Calculated properties

slab model of the tetragonal ZrO2 (100) surface (P42/nmc, free-standing, 8 cation layers), planes indexed in a 3.6 × 3.6 × 5.2 Å lattice, strained by +1.5% along both in-plane axes, bare surfaces; r2SCAN+rVV10 (remark: not checked against measurements; it may have no barrier to the lower form; only metastable); effective coordination number in cation layer 1 (counted from the surface, mean of both faces) 5.2; effective coordination number in cation layer 2 (counted from the surface, mean of both faces) 6.2; effective coordination number in cation layer 3 (counted from the surface, mean of both faces) 6.65; effective coordination number in cation layer 4 (counted from the surface, mean of both faces) 6.3
free-standing HfO2 slab (parent phase: polar orthorhombic Pca21, orientation: (001), cation layers: 2), polar c axis, 2 O replaced by 2 F apiece on each surface per 26 Å² cell, faces labeled by the as-cut polarization; r2SCAN+rVV10 (remark: not checked against measurements; the film left that phase as it relaxed, and what it became depends on the search); effective coordination number in cation layer 1 (counted from the polarization's positive face) 6.9; effective coordination number in cation layer 2 (counted from the polarization's positive face) 6.9
a free-standing (101) film of 5 cation layers cut from tetragonal (P42/nmc) Hf0.5Zr0.5O2, indexed on a 3.6 × 3.6 × 5.2 Å cell, Hf and Zr in alternate planes, with 3 NH3 taken up on each face per 45 Å² cell; r2SCAN+rVV10 (remark: not checked against measurements; it may have no barrier to the lower form; some molecules are loosely bound and turn easily; sensitive to the arrangement of H; only metastable); effective coordination number in cation layer 1 (counted from the face with the higher vacuum level) 6.3; effective coordination number in cation layer 2 (counted from the face with the higher vacuum level) 6.4; effective coordination number in cation layer 3 (counted from the face with the higher vacuum level) 6.4; effective coordination number in cation layer 4 (counted from the face with the higher vacuum level) 6.4; effective coordination number in cation layer 5 (counted from the face with the higher vacuum level) 6.4